DFT results

Crystal & Space group & System & Method & Result \\
\hline
CsNaS & P6$_3$/mmc & - & HSE06 & theoretical band gap 3.1 eV \\
HfZr2NbN4 & P3m1 & - & N12 & density of states within about 0.2 eV of the Fermi level 0.363 states/eV per atom \\
ordered Ge$_{0.5}$Sn$_{0.5}$Te$_{0.25}$S$_{0.25}$Se$_{0.5}$ & Cm & - & PBEsol & energy of formation -0.3 eV/atom \\
BeCuAgGeSe$_4$ & I$\bar{4}$ & - & r²SCAN & highest zone-centre vibration of the computed cell 475.8 cm⁻¹; energy of mixing from BeCu2GeSe4 and BeAg2GeSe4 in the I-42m structure 15.72 meV/atom \\
NiAs-type BaO & P6$_3$/mmc & biaxially strained by -3% in the (11$\bar{2}$0) plane & r²SCAN & lowest optical phonon at the zone centre (negative if imaginary) 85.61 cm⁻¹ \\
ordered HfGeSe$_{0.75}$S$_{0.25}$ & I4mm & - & LDA & energy of mixing from HfGeSe and HfGeS in the P4/nmm structure 9.535 meV/atom \\
fluorite-type BaBr2 & Fm-3m & - & PBEsol & shear modulus (Hill average) 10.33 GPa; Young's modulus (Hill average) 27.62 GPa; elastic constant C11 48.85 GPa; elastic constant C12 17.95 GPa; elastic constant C44 7.84 GPa \\
Sr$_2$ZnCuO$_4$ & Amm2 & - & BEEF-vdW & theoretical band gap 0.0 eV \\
Pb$_3$SnSe$_4$ & R$\bar{3}$m & -3% biaxial strain parallel to (0001), zero out-of-plane strain & HISS & energy relative to the unstrained cell 21.36 meV/atom; mean in-plane stress, positive in tension -4.279 GPa \\
ordered Cd$_{0.5}$Hg$_{0.5}$Se & Cm & - & HSE06 & theoretical smallest direct gap 0.680 eV \\
Hf3S2Se2Te2 & C2/m & - & rVV10 & energy of formation -1.2 eV/atom \\
GaAl$_2$P$_2$Sb & I$\bar{4}$m2 & biaxially strained by +1% in the (001) plane & HSE06 & theoretical band gap 1.7 eV \\
Ag$_2$CdGeS$_2$Se$_2$ & Fmm2 & - & HSE06 & theoretical band gap 1.2 eV \\
V$_2$Ir$_3$Ga & P4/mmm & - & PBEsol & lowest optical phonon at the zone centre (negative if imaginary) 68.05 cm⁻¹ \\
CaBi$_2$HfO$_6$ & R3 & biaxially strained by -2.4% in the (0001) plane & GW (G₀W₀@r2SCAN) & theoretical smallest direct gap 4.491 eV \\
CaRhP & P6$_3$/mmc & - & r²SCAN & density of states within about 0.2 eV of the Fermi level 0.630 states/eV per atom \\